Simulation summary

Calculations on Ga3AlP2As2 (Pmm2) with r²SCAN+D3(BJ) yield a static k value of 11.5.